Computed values

rev-vdW-DF2 run on reaction Ru(Me-amd)2(CO)2* → Ru(Me-amd)(CO)2* + Me-amd* on Ru(0001) precovered with 5.0 H per nm², 1.59 nm² cell, Me-amd: N,N'-dimethylacetamidinate (remark: this method missed its lab check on clean surfaces' barriers; the search may have missed a lower arrangement of the layer; DFT didn't follow the whole path; the clean surface's value is doubtful) finished: ΔE_TS relative to the clean surface (gas-phase reference for both) = 0.06 eV
r2SCAN+rVV10//rev-vdW-DF2 run on SiH₄* dissociation to SiH₃* + H* on O/Mo(110) with 8.0 O atoms/nm², 1.12 nm² cell (remark: the same calculation in rev-vdW-DF2 missed its lab check on clean surfaces' barriers; the layer rearranges into a higher form than its reference, and a lower one may exist; the clean surface's value is doubtful; the top lies below the separated reactants or products) finished: ΔE_TS relative to the clean surface (gas-phase reference for both) = 0.51 eV
rev-vdW-DF2 run on dissociation of adsorbed C₂H₂ into 2 adsorbed CH on Rh(111) at a Zn precoverage of 15.9 nm⁻², 1.01 nm² cell (remark: this method missed its lab check on clean surfaces' barriers; the saddle has no imaginary mode on a rigid slab; the clean surface's value is doubtful) finished: ΔE_TS relative to the clean surface (gas-phase reference for both) = 3.85 eV
optB88-vdW//rev-vdW-DF2 run on decomposition of adsorbed CO₂ to adsorbed CO and adsorbed O on silicon-terminated tetragonal MoSi₂(112) with 7.3 preadsorbed oxygen atoms per square nanometer, 1.24 nm² cell (remark: the same calculation in rev-vdW-DF2 missed its lab check on clean surfaces' barriers; the layer has a lower arrangement that the search missed; the surface itself rearranges; counts from the reactant's rearranged layer; the top may be too high, as its layer is in a higher form than the reactant's; may include a further rebuilding of the surface; only an estimate, as no saddle converged) finished: ΔE_TS relative to the clean surface (gas-phase reference for both) = -0.69 eV
r2SCAN+rVV10//rev-vdW-DF2 run on the reaction RuO4* → RuO3* + O* on Al-terminated RuAl(100) precovered with 16.7 O per nm², 1.07 nm² cell (remark: the same calculation in rev-vdW-DF2 missed its lab check on clean surfaces' barriers; the layer has a lower arrangement that the search missed; the surface itself rearranges; may include the slab's own magnetism; the layer rearranges into a lower form than its reference; a reactant or product has no intact minimum; it binds differently on the clean surface) finished: ΔE_TS relative to the clean surface (gas-phase reference for both) = 3.06 eV
rev-vdW-DF2 run on CH₃C(O)O* dissociation to CH₂C(O)O* + H* on O/Ir(111) with 9.7 O atoms/nm², 1.03 nm² cell (remark: this method missed its lab check on clean surfaces' barriers; the barrier may be too high, as the path starts above the reactants' lowest state; the layer rearranges into a higher form than its reference, and a lower one may exist; the search may have missed a lower arrangement of the layer) finished: ΔE_TS relative to the clean surface (gas-phase reference for both) = 1.41 eV